ZrTi₂Ni₄As₄ in Pm
functional: r²SCAN
shortest Ni–As bond length: 2.33 angstrom
shortest Ti–As bond length: 2.49 angstrom
shortest Zr–As bond length: 2.69 angstrom

BaSr₂NbO₅ in Immm
functional: r²SCAN
shortest Nb–O bond length: 2.00 angstrom
shortest Sr–O bond length: 2.46 angstrom
shortest Ba–O bond length: 2.97 angstrom

Fe₁₃Si₃ in Amm2
functional: r²SCAN
shortest Fe–Si bond length: 2.40 angstrom
nearest-neighbour Fe–Fe distance: 2.43 angstrom

RbK2BAs2 in C2/c
functional: r²SCAN+rVV10
shortest B–As bond length: 1.87 angstrom
shortest K–B bond length: 3.10 angstrom
shortest Rb–B bond length: 3.34 angstrom

C₁₃H₁₂O₃ in P2₁
functional: r²SCAN+rVV10
shortest H–O bond length: 0.98 angstrom
shortest C–H bond length: 1.08 angstrom
shortest C–O bond length: 1.23 angstrom
nearest-neighbour C–C distance: 1.34 angstrom

BaWO₃(SeO₃) in P2₁/c
functional: r²SCAN
shortest Se–O bond length: 1.70 angstrom
shortest W–O bond length: 1.77 angstrom
shortest Ba–O bond length: 2.74 angstrom

Sc₂RhCuGa₄ in Amm2
functional: r²SCAN
shortest Cu–Ga bond length: 2.49 angstrom
shortest Rh–Ga bond length: 2.53 angstrom
shortest Sc–Rh bond length: 2.75 angstrom
shortest Sc–Cu bond length: 2.77 angstrom

IrSb2O6 in P42/mnm
functional: r²SCAN
shortest Ir–O bond length: 2.05 angstrom
shortest Sb–O bond length: 2.06 angstrom

Hf2ZrFe9 in R-3m
functional: r²SCAN
nearest-neighbour Fe–Fe distance: 2.44 angstrom
shortest Hf–Fe bond length: 2.84 angstrom
shortest Zr–Fe bond length: 2.86 angstrom

CrMnRuSn in F4̄3m
functional: r²SCAN
shortest Cr–Mn bond length: 2.72 angstrom
shortest Cr–Sn bond length: 2.72 angstrom
shortest Mn–Ru bond length: 2.72 angstrom

K₃BrF₆ in P2₁/c
functional: r²SCAN
shortest Br–F bond length: 1.91 angstrom
shortest K–F bond length: 2.52 angstrom

Cu₂MnIn in Fm3̄m
functional: r²SCAN
shortest Cu–In bond length: 2.67 angstrom
shortest Cu–Mn bond length: 2.67 angstrom

GdI in R3̄m
functional: r²SCAN+rVV10
shortest Gd–I bond length: 3.12 angstrom

MgPd₃Au₂ in Cmmm
functional: r²SCAN
shortest Mg–Pd bond length: 2.71 angstrom
shortest Pd–Au bond length: 2.75 angstrom

YPt₂In₇ in I4/mmm
functional: r²SCAN
shortest Pt–In bond length: 2.75 angstrom
shortest Y–In bond length: 3.18 angstrom

Cs₁₃Rb in R3̄
functional: r²SCAN
shortest Cs–Rb bond length: 5.45 angstrom
nearest-neighbour Cs–Cs distance: 5.46 angstrom

Ti₂NbIr in Fm3̄m
functional: r²SCAN
shortest Ti–Ir bond length: 2.73 angstrom
shortest Ti–Nb bond length: 2.73 angstrom

Ag₄Au₄Ga in I4/mmm
functional: r²SCAN
shortest Au–Ga bond length: 2.81 angstrom
nearest-neighbour Ag–Ag distance: 2.83 angstrom

Sc₃Ni₄B₄C₃ in I4/mmm
functional: r²SCAN
shortest B–C bond length: 1.48 angstrom
shortest Ni–B bond length: 2.04 angstrom
shortest Sc–C bond length: 2.22 angstrom

Sr₄VMoO₈ in C2/m
functional: r²SCAN+U
shortest Mo–O bond length: 1.89 angstrom
shortest V–O bond length: 1.94 angstrom
shortest Sr–O bond length: 2.45 angstrom

LaYBi2 in R-3m
functional: r²SCAN+rVV10
shortest Y–Bi bond length: 3.18 angstrom
shortest La–Bi bond length: 3.29 angstrom

Y3Au2Zn2Si4 in Immm
functional: r²SCAN
shortest Zn–Si bond length: 2.32 angstrom
nearest-neighbour Si–Si distance: 2.33 angstrom
shortest Au–Si bond length: 2.53 angstrom
shortest Y–Zn bond length: 3.09 angstrom
shortest Y–Si bond length: 3.12 angstrom

BaAuSn in P-6m2
functional: r²SCAN
shortest Au–Sn bond length: 2.80 angstrom
shortest Ba–Au bond length: 3.63 angstrom

ScNi2Sn in P63/mmc
functional: r²SCAN
nearest-neighbour Ni–Ni distance: 2.40 angstrom
shortest Ni–Sn bond length: 2.59 angstrom
shortest Sc–Ni bond length: 2.60 angstrom

ZrTa₄Mo₅ in P4/mmm
functional: r²SCAN
shortest Ta–Mo bond length: 2.77 angstrom
shortest Zr–Mo bond length: 2.88 angstrom

LaBi₂O₄Br in P4/mmm
functional: r²SCAN
shortest Bi–O bond length: 2.25 angstrom
shortest La–O bond length: 2.50 angstrom
shortest Bi–Br bond length: 3.52 angstrom

C₁₆H₁₀O₅ in Pc
functional: r²SCAN+rVV10
shortest C–H bond length: 1.08 angstrom
shortest C–O bond length: 1.21 angstrom
nearest-neighbour C–C distance: 1.38 angstrom

NbCu₃ in Pmmn
functional: r²SCAN
nearest-neighbour Cu–Cu distance: 2.52 angstrom
shortest Nb–Cu bond length: 2.59 angstrom

Li₂SiTe₃ in Cmc2₁
functional: r²SCAN+rVV10
shortest Si–Te bond length: 2.46 angstrom
shortest Li–Te bond length: 2.73 angstrom

Cs₂YNpS₄ in P2/m
functional: r²SCAN+rVV10
shortest Y–S bond length: 2.77 angstrom
shortest Np–S bond length: 2.82 angstrom
shortest Cs–S bond length: 3.45 angstrom

Sc₃Rh₂ in P4/mmm
functional: r²SCAN
shortest Sc–Rh bond length: 2.76 angstrom
nearest-neighbour Sc–Sc distance: 3.19 angstrom

K₃Sr₂BiO₆ in C2/m
functional: r²SCAN
shortest Bi–O bond length: 2.16 angstrom
shortest Sr–O bond length: 2.53 angstrom
shortest K–O bond length: 2.71 angstrom